Computed values

Formula; Space group; Case; Theory; Result
W2MoS6; -; neutral W-on-S antisite (next to 3 W) in a sheet, 27-atom cell; DFT (LDA); "total spin moment ms of the cell 2 μ_B; highest spin magnetic moment among all atomic sites 0.904 μ_B"
orthorhombic ordered Ge0.25Si0.75O2; No. 65; Sb_Si center (site 1 of 2), site fraction 1/6; DFT-PBE; "lattice parameter a 6.278 Å; unit-cell parameter b 6.206 Å; cell length c 5.667 Å; average nearest-neighbor distance at the 6-coordinate dopant site 2.056 Å; volume change per atom 8.899 %"
monoclinic Ti2NbAl9; No. 12; Ga_Al center (site 1 of 4), site fraction 1/18; DFT-r2SCAN; "lattice parameter a 13.80 Å; unit-cell parameter b 5.401 Å; cell length c 5.074 Å; average nearest-neighbor distance at the 12-coordinate dopant site 2.817 Å; volume change per atom -0.014 %"
orthorhombic Pd4Au3Ag2In3; No. 44; -; DFT-PBE; "lattice parameter a 4.197 Å; unit-cell parameter b 12.47 Å; cell length c 8.120 Å; density 12.33 g/cm3; avg. NN distance rNN 2.869 Å; closest atom–atom distance 2.824 Å"